* Ca3MoN4 (Pmn21, #31): DFT (r2SCAN) molybdenum electric field gradient (Vzz) 11.3 ×10²¹ V/m², Mo quadrupolar asymmetry parameter ηQ 0.24, absolute value of eQV_zz/h at the molybdenum nucleus 6.00 MHz, highest ν_NQR(Mo) 1.78 MHz
* RbPdPuS3 (P21/m, #11): hybrid DFT (HSE06) calculated bandgap energy 0.00 eV
* BaGe(AsO4)2 (C2/m, #12): hybrid DFT (HSE06) calculated minimum direct energy gap 5.17 eV, bandgap calculated with spin–orbit coupling (SOC) 5.09 eV
* Y3Pt2Sn3 (P-62m, #189), 119Sn Mössbauer spectrum: DFT (r2SCAN) Sn isomer shift δ (vs. CaSnO3 or SnO2) 2.02 mm/s, Sn quadrupole splitting 0.79 mm/s, tin electric field gradient (Vzz) -9.17 ×10²¹ V/m², Sn quadrupolar asymmetry parameter ηQ 0.52
* HoRhZn (Pnma, #62): DFT (r2SCAN) worst-axis ρ0λ 26.7 ×10⁻¹⁶ Ω m²
* La2Pd4Ge3Sb (P-4m2): DFT (r2SCAN) worst-axis ρ0λ 26.3 ×10⁻¹⁶ Ω m²
* Ta6VW5 (Immm): DFT (r2SCAN) DOS at the Fermi level (SOC included) 0.66 per eV per atom, cohesive energy including spin-orbit coupling 7.40 eV per atom
* Hf5ZrRu6 (Cmmm, #65): DFT (r2SCAN) worst-axis ρ0λ 25.1 ×10⁻¹⁶ Ω m²